compound	space group	system	functional	remark	result
HfSiO4	I41/amd	Cu on Si's site	G₀W₀@r²SCAN + r²SCAN relaxation energies	less sure for a partly filled d or f shell; an unsure finite-size correction; the host's gap may be too narrow; not converged with the cell's size; not checked against measurements	trap level Et − Ev (3−/2−) 6.47 eV
β-Si3N4(0001) with respective NH2 and NH surface densities of 6.0 and 6.0 nm⁻²	-	reaction Ga-N-H* + BCl3 → Ga-N-BCl2* + HCl (next cycle's ligand exchange; following N-H* + GaMe3 → N-GaMe2* + CH4 and then N-GaMe2* + NH3 → N-GaMe(NH2)* + CH4 and then N-GaMe(NH2)* + NH3 → N-Ga(NH2)2* + CH4; the grafted Ga is bonded to one N and one NH2 of the surface), 1.50 nm² supercell	transition-state theory on HSE06-D3(BJ)//r²SCAN+rVV10	r2SCAN+rVV10 missed its lab check on barriers; the products lie above the transition state	log10 of the first-order rate constant in s⁻¹ for barrier crossing from the adsorbed state at 100 °C 0.4; log10 of the first-order rate constant in s⁻¹ for barrier crossing from the adsorbed state at 200 °C 3.1; log10 of the first-order rate constant in s⁻¹ for barrier crossing from the adsorbed state at 300 °C 4.9; log10 of the first-order rate constant in s⁻¹ for barrier crossing from the adsorbed state at 400 °C 6.1